Q: What does optB86b-vdW give for sodium gold oxide (Na4AuO) in Cmcm?
A: The mass density is 3.72 g/cm^3, the ΔE vs. competing phases is 75 meV per atom and the electronic density of states at the Fermi level N(EF) is 0.21 per eV per atom.

Task: estimate the DFT-r2SCAN result for Ta5As4Se in P-6m2.
Answer: mass density 12.25 g/cm^3, ΔE vs. competing phases 62 meV per atom, atomisation energy per atom 5.98 eV atom⁻¹ and electronic density of states at the Fermi level N(EF) 0.30 per eV per atom

Q: What does DFT-r2SCAN give for spinel zinc gallate?
A: The mass density is 6.18 g/cm^3, the ΔE vs. competing phases is -54 meV per atom and the atomisation energy per atom is 4.66 eV atom⁻¹.
Experiment gives ZnGa2O4 (Fd-3m) a density of 6.08 g/cm³ (spinel, X-ray density).

Task: estimate the DFT-r2SCAN result for intermetallic Hf3Ta4Mo4Re in R3m.
Answer: mass density 13.88 g/cm^3, atomisation energy per atom 6.90 eV atom⁻¹ and electronic density of states at the Fermi level N(EF) 0.396 per eV per atom

Task: estimate the r²SCAN+rVV10 result for RbPd2S3 in R-3m.
Answer: mass density 4.67 g/cm^3, ΔE vs. competing phases 0 meV per atom and atomisation energy per atom 3.88 eV atom⁻¹

Q: What does DFT-r2SCAN give for molybdenum technetium carbide (MoTc2C2) in P63/mmc?
A: The mass density is 9.61 g/cm^3, the ΔE vs. competing phases is 25 meV per atom, the atomisation energy per atom is 6.77 eV atom⁻¹ and the electronic density of states at the Fermi level N(EF) is 0.34 per eV per atom.

Q: What does r²SCAN+rVV10 give for K2CaHgBiAs in Pmc21?
A: The mass density is 5.62 g/cm^3, the atomisation energy per atom is 2.39 eV atom⁻¹ and the electronic density of states at the Fermi level N(EF) is 0.002 per eV per atom.

Q: What does DFT-r2SCAN give for manganese iron cobalt silicide (MnFeCoSi) in P42/mmc?
A: The mass density is 7.62 g/cm^3, the ΔE vs. competing phases is 74 meV per atom, the atomisation energy per atom is 4.63 eV atom⁻¹ and the electronic density of states at the Fermi level N(EF) is 0.33 per eV per atom.